formula & symmetry & case & method & remark & result \\
\hline
SrZnGa & P6$_{3}$/mmc, hexagonal & (11$\bar{2}$0) surface, 4.5 Å thick film & DFT (r2SCAN) & - & mean distance to the nearest neighbour 2.707 Å; distance between the film's outermost nuclei 2.373 Å; shortest distance between two atoms 2.413 Å \\
Y$_{2}$BiSbO$_{8}$ & Cmmm, orthorhombic & (010) surface, 10.8 Å thick film & hybrid DFT (HSE06) & - & mean distance to the nearest neighbour 2.049 Å; distance between the film's outermost nuclei 9.845 Å; shortest distance between two atoms 1.923 Å \\
MnNb$_{2}$S$_{6}$ & C2/m, monoclinic & 2D slab, 2-layer-thick film & r²SCAN+rVV10 & not the ground state & mean distance to the nearest neighbour 2.372 Å; height between the outermost atoms 9.583 Å; mean spacing of the layers 5.968 Å \\
corundum-type gallium sesquioxide & - & (0001) surface, 9.0 Å thick film & DFT (r2SCAN) & - & mean distance to the nearest neighbour 1.878 Å; distance between the film's outermost nuclei 6.955 Å; shortest distance between two atoms 1.779 Å \\
MgHf2Ir3 & P4/mmm & (110) surface, 6.7 Å film & DFT (r2SCAN) & - & mean distance to the nearest neighbour 2.703 Å; distance between the film's outermost nuclei 4.680 Å; shortest distance between two atoms 2.616 Å \\
Hg$_{2}$ZnSTe$_{2}$ & P3m1, trigonal & (11$\bar{2}$0) surface, 4.4 Å thick film & DFT (r2SCAN) & - & mean distance to the nearest neighbour 2.520 Å; distance between the film's outermost nuclei 3.072 Å; shortest distance between two atoms 2.266 Å \\
Mn$_{2}$Pt$_{5}$Zn & - & slab model of the (100) surface, ~8 Å slab cut parallel to {110} of the cubic parent structure, with Fe occupying the outermost Mn sites & DFT-PBEsol & - & mean distance to the nearest neighbour 2.556 Å; height between the outermost atoms 7.246 Å; distance from a replaced site to the nearest atom of the rest of the film 2.495 Å \\
scandium orthoniobate & C2/m, monoclinic & (110) surface, 3.7 Å thick film & hybrid DFT (HSE06) & - & mean distance to the nearest neighbour 1.895 Å; distance between the film's outermost nuclei 2.970 Å; shortest distance between two atoms 1.790 Å \\
Sr$_{2}$Sn$_{3}$O$_{8}$ & C2/m, monoclinic & (110) surface, 16.7 Å thick film & hybrid DFT (HSE06) & - & mean distance to the nearest neighbour 2.095 Å; distance between the film's outermost nuclei 15.11 Å; shortest distance between two atoms 1.913 Å \\
ScPtAgZn & F$\bar{4}$3m, cubic & (110) surface, 6.8 Å thick film & DFT (r2SCAN) & - & mean distance to the nearest neighbour 2.660 Å; distance between the film's outermost nuclei 5.386 Å; shortest distance between two atoms 2.600 Å \\
In$_{3}$Al$_{2}$N$_{3}$P$_{2}$ & Cm, monoclinic & (010) surface, 3.6 Å thick film & DFT (r2SCAN) & - & mean distance to the nearest neighbour 1.987 Å; distance between the film's outermost nuclei 4.625 Å; shortest distance between two atoms 1.782 Å \\
Ti$_{2}$MoAl & - & slab model of the (110) surface, t ≈ 14 Å, outermost Ti atoms replaced with Ta & DFT-PBEsol & - & mean distance to the nearest neighbour 2.676 Å; height between the outermost atoms 12.18 Å; distance from a replaced site to the nearest atom of the rest of the film 2.627 Å \\